crystal & symmetry & case & theory & remark & top zone-centre optical mode [cm⁻¹] \\
\hline
TaN & F$\bar{4}$3m & on the lattice of HfN & optB88-vdW & without LO-TO splitting & 281 \\